Nb4MnRuIr6 [#12] was studied in HISS, where its density of states within about 0.4 eV of the Fermi energy equals 0.351 states/eV per atom, its spin polarization ratio near the Fermi energy equals -27.10 % and its maximum site-projected spin moment equals 4.123 Bohr magnetons.
Substitutional Sb on the Nb site (Sb_Nb) (site 2 of 2) in HfNb2V3N6 [#156] (1 out of 8) was studied in r²SCAN, where its density of states within about 0.4 eV of the Fermi energy equals 0.380 states/eV per atom.